Computed values

According to r²SCAN, ScCuAu (I4mm) has an average Bader volume of Sc of 10.4 Å³, an average Bader volume of Cu of 15.9 Å³ and an average Bader volume of Au of 23.6 Å³.

According to r²SCAN, Y11Ir4Zn9 (Cmmm) has an average Bader volume of Y of 16.5 Å³, an average Bader volume of Ir of 27.8 Å³ and an average Bader volume of Zn of 25.1 Å³.

According to r²SCAN, Rb2InRhO4 (P-3m1) has an average Bader volume of Rb of 20.2 Å³, an average Bader volume of In of 12.1 Å³, an average Bader volume of Rh of 13.4 Å³ and an average Bader volume of O of 12.4 Å³.

At the r²SCAN level, Ru4AgGa5 (P4/mmm) shows an average Bader volume of Ru of 16.4 Å³, an average Bader volume of Ag of 17.4 Å³ and an average Bader volume of Ga of 11.5 Å³.

According to r²SCAN, Ag12GaSn3 (P4/mmm) has an average Bader volume of Ag of 18.0 Å³, an average Bader volume of Ga of 15.9 Å³ and an average Bader volume of Sn of 20.6 Å³.

At the r²SCAN level, Rb2NbF6 (P-3m1) shows an average Bader volume of Rb of 24.4 Å³, an average Bader volume of Nb of 10.7 Å³ and an average Bader volume of F of 15.3 Å³.

According to r²SCAN+U, Cr3Ta8O24 (Pmm2) has an average Bader volume of Cr of 8.0 Å³, an average Bader volume of Ta of 9.2 Å³ and an average Bader volume of O of 12.8 Å³.

At the r²SCAN level, CaTiWO6 (P-31c) shows an average Bader volume of Ca of 12.3 Å³, an average Bader volume of Ti of 6.8 Å³, an average Bader volume of W of 8.6 Å³ and an average Bader volume of O of 14.3 Å³.